crystal & case & functional & remark & result \\
\hline
CHNH_ads → CNH_ads + H_ads on silicon-terminated NbSi₂(101̄2) & - & r²SCAN+rVV10//rev-vdW-DF2 & the same calculation in rev-vdW-DF2 missed its lab check & barrier height from the adsorbed reactant to the transition state 1.15 eV \\
interstitial H near the interface of SiO2 on Si(001) under 1.5% biaxial compression & 5.7 Å deep in the amorphous SiO₂ measured from interface #1, number of bonds: 1 to O for charge +1 e, 1 to Si for charge -1 e & DFT-r2SCAN & one site in one model; the same calculation in HSE06 missed its lab check & defect level (+1/-1) above E_V of silicon 0.57 eV \\
dissociation of adsorbed SiClI₂ into adsorbed SiI₂ and adsorbed Cl on the Ru/Si-terminated (110) surface of CsCl-type RuSi & - & RPBE//rev-vdW-DF2 & not checked against measurements & reaction energy at infinite separation of the adsorbed species 1.10 eV \\
amorphous phase of In-Ga-Zn-O with 1:3:6 cation stoichiometry & Zn atom (bonded to 3 O and 1 H; to 4 O without the defect; 1.77 Å from the defect) at an O vacancy holding one H (charge -1; as H on metal; the missing O was bonded to 1 In, 1 Ga and 2 Zn; nearest metals Ga at 1.9 Å, Zn at 2.0 Å, Zn at 2.3 Å, In at 2.9 Å and Zn at 3.5 Å) & HSE06 on r²SCAN geometries & such values missed their lab check; a learned potential made the glass; it may ionize in a larger cell; metals trap two of the electrons, and in HSE06 such forms are almost never as stable as charge +1 & ⁶⁷Zn quadrupole coupling C_Q (eQV_zz/h) -27.9 MHz \\
gas-phase ion-pair formation e⁻ + SiMe2(OiPr) → SiMe2⁻ + OiPr⁺ (rearranged) + e⁻ & - & PBE0-D3(BJ)//ωB97X-D3(BJ) & not checked against measurements & thermochemical onset at 0 K 8.93 eV \\
amorphous InGaZnO4 & Ga atom (bonded to 4 O; 3.25 Å from the defect) at interstitial H (charge +1; as a hydroxyl; nearest metals Ga at 2.4 Å, Ga at 2.7 Å, Zn at 2.7 Å, Ga at 2.8 Å and Ga at 3.2 Å) & DFT-r2SCAN & such values missed their lab check; a learned potential made the glass; includes a lasting rearrangement of the glass & NQCC C_Q for Ga-71 9.5 MHz; electric field gradient asymmetry parameter 0.63 \\
the reaction Mo(Cp)* + O* → Mo* + cyclo[CH(O)CHCHCHCH]* on Mo(321) & - & harmonic transition-state theory on optB88-vdW//rev-vdW-DF2 & the same calculation in rev-vdW-DF2 missed its lab check on barriers; only an estimate, as no saddle converged & lg(k_f/s⁻¹) at 200 °C, site-normalised, unit coverages -11.1; lg(k_f/s⁻¹) at 300 °C, site-normalised, unit coverages -6.7; lg(k_f/s⁻¹) at 400 °C, site-normalised, unit coverages -3.6; log10 of the reverse reaction rate per site in s⁻¹ at unit coverages and 300 °C 8.4 \\
CH₂CH_ads → CH₂C_ads + H_ads on silicon-terminated CoSi₂(111) & - & r²SCAN+rVV10//rev-vdW-DF2 & the same calculation in rev-vdW-DF2 missed its lab check & barrier height from the adsorbed reactant to the transition state 1.29 eV \\